Simulation summary

| Formula | System | Functional | Result |
|---|---|---|---|
| transition state of the gas-phase ligand exchange TaBr5 + SiH3N(CH3)2 → Ta(N(CH3)2)Br4 + SiH3Br | singlet path | ωB97X-D3(BJ) | Ta···Br separation in the bond undergoing cleavage 2.71 Å; Mayer bond index of the breaking Ta···Br bond 0.55; Si···N separation in the bond undergoing cleavage 2.23 Å; Mayer bond index of the breaking Si···N bond 0.41; r(Ta–N) for the bond being formed 2.13 Å; MBO(Ta···N) for the bond being formed 0.73 |
| the gas-phase protolysis TaBr5 + CH3OH → Ta(CH3O)Br4 + HBr | - | ωB97X-D3(BJ) | d(Ta-Br) for the reacting bond of reactant 1 2.46 Å; Mayer bond order (MBO) of the reactive Ta–Br bond in the first reactant 1.15; Hirshfeld stockholder charge of the first reactant's tantalum atom 0.48 e; H–O bond length (reacting bond, second reactant) 0.96 Å; H–O Mayer bond order in the second reactant (reacting bond) 0.98 |